{"formula": "YScO₃", "sg": "R3c", "xc": "r2SCAN, of the electrons alone, at long wavelengths", "optical refractive index": 2.043, "birefringence Δn": 0.062}
{"formula": "ordered Ba₀.₅Ca₀.₅F₃", "sg": "P2/m", "xc": "r2SCAN+rVV10", "V/N [Å3/atom]": 14}
{"formula": "Li2Hg2GeTe5", "sg": "P1", "xc": "r2SCAN with spin-orbit coupling", "r2SCAN spin splitting at the conduction band minimum [meV]": 3, "r²SCAN conduction-band-edge Rashba constant [eV Å]": 0.30, "single-axis share of the spin texture at the conduction band minimum in r²SCAN [%]": 79, "overall weight of one spin axis in the CB-edge spin texture with the r2SCAN meta-GGA [%]": 79, "valley splitting at the valence band maximum (r2SCAN) [meV]": 0.000}
{"formula": "Cs₅Ag₃Cl₄", "sg": "P-3m1", "xc": "vdW-DF3-opt2", "E_form [eV/atom]": -1.4}